DFT results

Task: estimate the the study of adsorption in HSE06+D4 (starting from r²SCAN's structures) result for the (110) surface of ScZrN2 (P4/mmm).
Answer: HSE06+D4 adsorption energy of hydrogen -0.02 eV, HSE06+D4 adsorption energy of chlorine -2.22 eV and difference in adsorption energies ΔE_ads(H) − ΔE_ads(Cl) from D4-corrected HSE06 2.20 eV

Task: estimate the RPBE result for the (100) surface of BiRhSe (P213).
Answer: CO adsorption energy using the revised PBE functional of Hammer, Hansen and Nørskov -1.35 eV

Task: estimate the r²SCAN+rVV10 result for the (11-21) surface of CaGa5 (P6/mmm).
Answer: specific surface energy 0.63 J/m2

Task: estimate the r2SCAN meta-GGA result for PdAg (P4/nmm).
Answer: net magnetic moment μ 0.00 μB/atom

Q: What does r2SCAN meta-GGA give for the (011) surface of SrMg4Ag (Cmcm)?
A: The specific surface energy is 0.69 J/m2.

Task: estimate the the study of a defect (r²SCAN, along one configuration coordinate) result for a Ni-for-Cu substitution in KCu2VS4 (Ama2).
Answer: HR factor of the defect 10.7 and acceptor emission bandwidth at RT 0.29 eV

Q: What does DFT (PBEsol) give for rock-salt ZrC (Fm-3m)?
A: The theoretical energy band gap is 0.00 eV.

Q: What does r²SCAN+rVV10 give for trinickel boride (Pnma)?
A: The mass per unit volume is 8.55 g/cm³, the energy above the convex hull of competing phases is -14 meV per atom, the energy of cohesion is 5.50 eV/atom and the electronic density of states at the Fermi level N(E_F) is 0.65 per eV per atom.
In the lab, it shows a density of 8.17 g/cm³ (298 K).

Q: What does r2SCAN meta-GGA give for the (20-1) surface of V32N3 (P2/m)?
A: The specific surface energy is 2.85 J/m2.

Q: What does r2SCAN meta-GGA give for YAlGeO5 (Pbam)?
A: The G-modulus is 110 GPa and the elastic modulus (E) is 279 GPa.

Task: estimate the r²SCAN, with faces that a learned potential relaxed and DFT didn't result for EuGaSn (P63/mmc).
Answer: E_f (5 nm NP, from slabs relaxed by MLIP, not DFT) -0.500 eV/atom

Task: estimate the r2SCAN meta-GGA result for a neutral In vacancy in Pd8In2Te (P4/mmm) (In-rich).
Answer: defect formation energy 3.29 eV

Task: estimate the r2SCAN meta-GGA result for Mn2Os(CN)6 (P-31m).
Answer: cell volume per atom 14.2 Å3/atom

Task: estimate the rev-vdW-DF2 result for titanium tritelluride (P21/m).
Answer: cell volume per atom 26.9 Å3/atom

Q: What does r²SCAN+rVV10 give for WRu3 (P-6m2)?
A: The ΔH_f is 0.08 eV/atom.

Q: What does r2SCAN meta-GGA give for the (001) surface of ordered FeGe0.5Si0.5 (P4/mmm) (no spin)?
A: The specific surface energy is 1.36 J/m2.

Q: What does r2SCAN meta-GGA give for Mn4Ni15Ga (P4/mmm)?
A: The theoretical energy band gap is 0.00 eV.

Task: estimate the r2SCAN meta-GGA result for Rb8Li8Mg7NiO16 (Cm).
Answer: G-modulus 26 GPa and elastic modulus (E) 67 GPa

Task: estimate the r²SCAN+U result for a neutral O vacancy in Mg3MnO4 (I4/mmm) (O-rich).
Answer: defect formation energy 6.58 eV

Task: estimate the r²SCAN+rVV10 result for Sb17S27 (P1).
Answer: cell volume per atom 24.7 Å3/atom

Task: estimate the r2SCAN meta-GGA result for Tl2HgSnSe4 (I-42m).
Answer: G-modulus 12 GPa and elastic modulus (E) 32 GPa

Q: What does r2SCAN meta-GGA give for the (101) surface of melilite-type Ba2MgGe2O7?
A: The adsorption energy of the undissociated H2 molecule with the r²SCAN meta-GGA is -0.17 eV.

Q: What does r²SCAN+rVV10 give for the (0001) surface of LaIr3Ge2 (P6/mmm) (remark: perhaps lowered by a distortion)?
A: The specific surface energy is 1.89 J/m2.

Task: estimate the DFT (PBEsol) result for TiCo (Pm-3m).
Answer: mass per unit volume 6.98 g/cm³, energy above the convex hull of competing phases -27 meV per atom and electronic density of states at the Fermi level N(E_F) 1.06 per eV per atom